Computed values

Mg4Pd2Sn5 [P2/m], Ga substituting for Sn (site 2 of 3), 1 in 15 by GGA-PBEsol -> density of states within about 0.4 eV of the Fermi level 0.384 states/eV per atom
Sn4Zn2Sr3 [C2/m], Sb_Sn center (3-fold site), 1 of 12 replaced by r²SCAN -> density of states within about 0.4 eV of the Fermi level 0.264 states/eV per atom